1. diffusion of the Si self-interstitial along the (112)[1-10] symmetric tilt grain boundary in C11b WSi2: RPBE (remark: not checked against measurements) migration activation energy E_a,m parallel to [11̄0] 1.49 eV, migration activation energy E_a,m parallel to [111̄] 1.08 eV, lowest activation energy for migration along the boundary minus that in the bulk 0.68 eV, migration barrier in the easiest direction minus the bulk's, plus the segregation energy -3.91 eV
2. tetragonal (P42/nmc) ZrO2 with Ge on 12.5% of the cation sites, with the dopants clustered on neighbouring sites, stress-free, Zr28Ge4O64 cell: r2SCAN+rVV10 mean q_B(Ge) 2.51 e, mean q_B(Zr) 2.70 e, mean q_B(O) -1.34 e
3. gaseous Ga2(NEt2)2(tBu)2Cl2 in the saturated vapor over solid Ga2(NEt2)2(tBu)2Cl2, molecular crystal, space group P-1, 1 formula unit per primitive cell: r2SCAN+rVV10//rev-vdW-DF2 (remark: the same calculation in rev-vdW-DF2 missed its lab check on differences between like compounds; melting and decomposition are ignored; a very soft mode may overstate the entropy and pressure) mole fraction at the temperature giving a vapor pressure of 1 Torr 1
4. amorphous In-Ga oxide (In:Ga = 3:1), O atom (neighbours Ga at 1.82 Å (which has 4 O), In at 2.10 Å (6 O), In at 2.21 Å (6 O); 2.4 Å from the defect) at interstitial H (charge -1; as H on metal; nearest metals In at 1.8 Å, In at 2.0 Å, Ga at 2.4 Å, In at 2.9 Å and In at 3.5 Å): r2SCAN (remark: such values missed their lab check; a learned potential made the glass; usually not the lowest form at this charge; includes a lasting rearrangement of the glass) oxygen-17 quadrupolar coupling C_Q 5.44 MHz, η_Q 0.51
5. amorphous InGaZnO₄ with a low mass density of 5.53 g cm⁻³, O vacancy holding two H (charge +1; as two H on metals; the missing O was bonded to 2 In, 1 Ga and 1 Zn; nearest metals Ga at 1.7 Å, Zn at 2.0 Å, In at 2.6 Å, In at 2.9 Å and Ga at 3.1 Å): r2SCAN (remark: not checked against measurements; a learned potential made the glass; the structure isn't a minimum in HSE06; this form is never the stable one in HSE06) root-mean-square width of the entire electron spin resonance spectrum arising from indium, gallium and hydrogen hyperfine interactions 17.3 mT, standard deviation of the full EPR spectrum due to In, Ga and H hyperfine splittings excluding the largest-contributing nucleus 6.3 mT, spin participation number divided by the number of atoms in the cell (N ≈ 170) 0.022
6. elementary step PF₃* + * → PF₂* + F* on tetragonal MoSi₂(112) with Si termination: rev-vdW-DF2 (remark: not checked against measurements) ΔE_rxn (species adsorbed separately) -1.21 eV
7. gas-phase ion-pair formation e⁻ + Zr(NMe2)(OH)3 → Zr(NMe2)(OH)2⁺ + OH⁻ + e⁻: ωB97M-V//ωB97X-D3(BJ) (remark: not checked against measurements) thermodynamic energy threshold E_thr at 0 K 9.50 eV
8. C at the Mo(110)/Ru(0001) coincidence interface, one solute atom per 1.05 nm², matched at 15:16 surface cells, rotated by 24.7°, Ru strained by 3% and 0.9%: PBEsol (remark: the same calculation in r2SCAN missed its lab check; an idealized interface, with no sites tried inside the Ru) solute-induced change in the work of separation per solute atom in the Rice-Wang model, solute on the Ru side after fracture (negative = embrittling) -0.23 eV
9. SiHI3 adsorbed on Si-terminated C49-TiSi2(021) (axes a < c < b): detailed balance with unit sticking on rev-vdW-DF2 (remark: this method missed its lab check on binding energies) log10 k_des (s⁻¹) at 200 °C 10.7, log10 k_des (s⁻¹) at 300 °C 11.7, log10 k_des (s⁻¹) at 400 °C 12.4
10. gas-phase dissociative electron attachment e⁻ + Zn(EtCp)2 → Zn(EtCp)⁻ (as loosely held pieces) + EtCp: ωB97M-V//ωB97X-D3(BJ) (remark: not checked against measurements) thermodynamic energy threshold E_thr at 0 K 0.73 eV
11. OH/H-terminated Si(100)-(2×1), one of each per dimer, with all OH groups on the same side of the dimer row, reaction O-H* + O-AlCl2* → (O)2AlCl* + HCl (later ligand exchange; following O-H* + AlCl3 → O-AlCl2* + HCl; the grafted Al is bonded to one O and one OH of the surface), 1.18 nm² cell: r2SCAN+rVV10 (remark: not checked against measurements) reaction energy including product desorption 1.57 eV, reaction energy with products still adsorbed 0.93 eV, desorption energy E_des (gaseous product) 0.64 eV
12. *CH₃CH(CH₃)C(CH₃)CH₃ → *CH₃C(CH₃)C(CH₃)CH₃ + *H on RuAl(100) (Al-terminated): rev-vdW-DF2 (remark: this method missed its lab check) E_a from the adsorbed reactant 1.01 eV
13. wurtzite gallium(III) nitride (space group P6₃mc), Sn–F complex (Sn_Ga–Fᵢ), charge 0, atom: Sn with 1 F at 2.04 Å and 4 N at 2.06 to 2.10 Å, part of the defect: r2SCAN ΔSCF (remark: such values missed their lab check, which had only other elements) Sn 3d XPS chemical shift vs. Sn on the Ga site (q = +1) -0.61 eV, initial-state contribution to the Sn 3d core-level shift relative to substitutional Sn on the Ga site in charge state +1 -0.66 eV, core-hole screening contribution to the Sn 3d binding-energy shift with respect to substitutional Sn_Ga with charge +1 0.05 eV
14. the reaction SiN* → N* + Si* on Ir(211): RPBE//rev-vdW-DF2 E_a from the adsorbed reactant 0.70 eV
15. aluminum-doped tetragonal HfO₂ (space group P42/nmc) with Al on 6.25% of its cation sites and compensating vacancies on 1.56% of its O sites, clamped to the polar phase's (001) plane at -1% biaxial strain, in its own lowest orientation, one quasi-random Hf30Al2O63 cell: r2SCAN+rVV10 (remark: the tetragonal cell is distorted, and is tetragonal only on average) Al effective coordination number 4.0, mean bond length around Al 1.788 Å, Hf effective coordination number 6.6, mean bond length around Hf 2.120 Å, O effective coordination number 3.2, mean bond length around O 2.093 Å
16. gas-phase protolysis Si(CH3)3(N(CH3)2) + N2H4 → Si(CH3)2(N(CH3)2)(NHNH2) + CH4: ωB97X-D3(BJ) r(Si–C) of the reacting bond in the first reactant 1.87 Å, Si-C Mayer BO (reacting bond, reactant 1) 1.13, Hirshfeld partial charge on the Si atom of the first reactant 0.41 e, separation between the H and N atoms of the second reactant's reacting bond 1.02 Å, BO_Mayer(H–N) of the reacting bond in reactant 2 0.99
17. ring opening of adsorbed cyclo[CH(O)CHCHCHCH] to CHCHCHCHCHO* on Mo(110): rev-vdW-DF2 (remark: not checked against measurements) ΔE_rxn (species adsorbed separately) -0.45 eV
18. anatase cell of 12 TiO₂ units in which magnesium replaces 1 of the titanium atoms and 1 oxygen atom is missing, lowest arrangement found, stress-free, space group P1: r2SCAN+rVV10 (remark: not checked against measurements) mean bond distance around Ti 1.926 Å, d_min of Ti bonds 1.783 Å, effective coordination number (ECoN) of Ti 5.6, greatest distance of any Ti atom from its ideal site 0.34 Å, mean bond distance around Mg 1.987 Å, d_min of Mg bonds 1.939 Å
19. Si dangling-bond defect of the Si_2O≡Si type near the interface of SiO₂ on Si(001), 1.2 Å into the Si from interface 1, total charge +1, reaction: Si-H → bare Si + H in a nearby bond: HISS (remark: one path at one site in one model; the same calculation in HSE06 missed its lab check) energy of the transition state relative to the neutral passivated site alone and a hole at the valence edge of Si 2.54 eV, energy of the final state relative to the neutral passivated site alone and a hole at the valence edge of Si 1.95 eV
20. Ge(100)-(2×1), with one OH and one H on each dimer, and every OH on the same side of the row, reaction O-H* + BCl3 → O-BCl2* + HCl (first ligand exchange), 1.28 nm² cell: RPBE//r2SCAN+rVV10 (remark: not checked against measurements) reactant adsorption energy (negative if bound) -0.25 eV, energy of reaction between isolated reactants and isolated products -0.26 eV, reaction energy excluding product desorption (separated reactants to adsorbed products) 0.08 eV, desorption energy E_des (gaseous product) -0.34 eV
21. gaseous NiO(OH), name: hydroxooxonickel: B2GP-PLYP-D3(BJ)//ωB97X-D3(BJ) (remark: not checked against measurements) vertical ionisation energy (VIE) 10.27 eV, vertical EA 3.02 eV, electron affinity E(optimized neutral) − E(optimized anion) 3.07 eV, E(neutral) − E(anion) at the anion's equilibrium geometry 3.19 eV
22. a-InZnO (In:Zn = 1:3), O atom (bonded to 4 Zn; 3.03 Å from the defect) at interstitial H (charge -1; as a hydroxyl; nearest metals Zn at 2.2 Å, Zn at 2.4 Å, Zn at 2.4 Å, In at 2.6 Å and Zn at 2.7 Å): r2SCAN (remark: such values missed their lab check; a learned potential made the glass; it may ionize in a larger cell; metals trap two of the electrons, and in HSE06 such forms are almost never as stable as charge +1; includes a lasting rearrangement of the glass) oxygen-17 quadrupolar coupling C_Q -3.11 MHz, η_Q 0.60
23. an N dangling bond (backed by two Si) near the interface of Si3N4 on the polar faces of Al0.25Ga0.75N, 3.3 Å into the amorphous Si3N4 from interface 2, the N face, (000-1), of Al0.25Ga0.75N against Si3N4, total charge 0, reaction: N• + H2 → N-H + H: HISS (remark: one path at one site in one model; the released atom ends up bonded, not free; an end point may not be fully relaxed; the reactants have a lower arrangement; not checked against measurements) energy of the initial state with respect to the neutral dangling bond plus free H₂ 0.49 eV
24. dissociative attachment process e + ReO₃(OH) → O + ReO₂(OH)⁻ in the gas phase: PBE0-D3(BJ)//ωB97X-D3(BJ) (remark: not checked against measurements) thermodynamic energy threshold E_thr at 0 K 4.07 eV
25. gas-phase dissociative ionization e⁻ + BH2(tBu) → BH2 + tBu⁺ + 2 e⁻: ωB97M-V//ωB97X-D3(BJ) (remark: not checked against measurements) thermodynamic energy threshold E_thr at 0 K 10.73 eV
26. Sc2Ru12P7 (space group P-6), r2SCAN structure: r2SCAN + spin-orbit coupling ballistic conductance per unit area across the (0001) plane 0.416 ×10¹⁵ S/m², ballistic conductance per unit area across the (101̄0) plane 0.176 ×10¹⁵ S/m², ballistic conductance per unit area across the (112̄0) plane 0.178 ×10¹⁵ S/m², ballistic conductance per unit area across the (101̄1) plane 0.384 ×10¹⁵ S/m²
27. Hf(OEt)4 adsorbed on TiN(111), with a full layer of O in the places of the next N, and H on one O in three, coverage 0.62 per nm², intact: vdW-DF2 (remark: an idealized termination; at best metastable, as a reacted form is lower in r2SCAN+rVV10) shortest adsorbate–surface Hf–O distance 2.29 Å
28. Mn at the coincidence interface of Cu(111) with N-terminated TiN(111), one solute atom per 0.66 nm², matched at 4:3 surface cells, rotated by 30°, TiN strained by -2.4% and -2.4%: r2SCAN (remark: not checked against measurements; an idealized interface, with no sites tried inside the TiN) free-surface segregation energy of a solute from a substitutional site in bulk Cu to the TiN fracture surface (negative if bound) -1.75 eV
29. Cl interstitial in an amorphous Ga-Zn mixed oxide (Ga:Zn = 1:1 by moles of metal), at a site where it rests at charge -1 as a chloride ion, with Cl bonded to Zn at 2.19 Å, Zn at 2.84 Å, Fermi level at the conduction band minimum, against ½Cl2: HSE06 (remark: a learned potential made the glass; not checked against measurements; one site in one model; includes a lasting rearrangement of the glass) E_f (q = -1) -1.90 eV
30. V_O with 2 added H near the a-Al₂O₃/a-InGaZn₄O₇ interface, 6.4 Å into the amorphous InGaZn4O7 from interface 1: HSE06 (remark: one site in one model; a lower structure may be missing; the passivant doesn't stay bonded at the defect; includes a wider rearrangement of the stack; not checked against measurements) ΔE_pass relative to H₂ molecules, E_F at mid-gap of a-InGaZn₄O₇ (negative = exothermic) -3.31 eV
31. gaseous (SiCl3)2O⁺, doublet, cation of: hexachlorodisiloxane: ωB97X-D3(BJ) minimum Hirshfeld atomic charge q(Cl) 0.01 e, most positive chlorine Hirshfeld atomic charge 0.16 e, Hirshfeld partial charge on each silicon atom 0.47 e, Hirshfeld charge q(O) -0.33 e, minimum Hirshfeld atomic spin population ρ_s(Cl) 0.00, highest Hirshfeld-partitioned spin population at a single Cl center 0.47
32. amorphous Si₃N₄ film surface with NH₂ and NH site densities of 4.3 and 4.3 nm⁻², respectively, reaction N-H* + WCl5 → N-WCl4* + HCl, 1.16 nm² cell, gas at 10 Pa: transition-state theory on HSE06-D3(BJ)//r2SCAN+rVV10 (remark: r2SCAN+rVV10 missed its lab check on sticking probabilities; includes a surface proton's move; its edge-sharing tetrahedra may be unusually reactive; one patch of a glass that a learned potential made; other bonds change too; the slab has a lower form) common logarithm of the net per-site reaction rate in s⁻¹ at 150 °C, competition from other reactions ignored 3.4, common logarithm of the net per-site reaction rate in s⁻¹ at 250 °C, competition from other reactions ignored 4.1, common logarithm of the net per-site reaction rate in s⁻¹ at 350 °C, competition from other reactions ignored 4.0, common logarithm of the net per-site reaction rate in s⁻¹ at 450 °C, competition from other reactions ignored 4.0